First-principles data

## Zn-for-Ga substitution at a Ga dangling bond with three N back-bonds near the interface of SiO2 on polar Al0.25Ga0.75N surfaces, 0.6 Å into the Al0.25Ga0.75N from interface 1, the metal face, (0001), of Al0.25Ga0.75N against SiO2
DFT-HSE06 results
remark: one site in one model; shallow levels aren't counted
charge state stable throughout the band gap of Al0.25Ga0.75N: 0.00 e

## Mg on Ga's site with added H near the interface of Si3N4 on the polar faces of Al0.25Ga0.75N, 3.1 Å into the Al0.25Ga0.75N from interface 1, the metal face, (0001), of Al0.25Ga0.75N against Si3N4
HISS results
remark: one site in one model; shallow levels aren't counted; its depth differs with its charge
charge state stable throughout the band gap of Al0.25Ga0.75N: 0.00 e